Simulation summary

When TiTa6Nb2(10-10) (P-3m1, trigonal) (8.0 Å film) is calculated with BEEF-vdW, the calculated E_gap is 0.0 eV.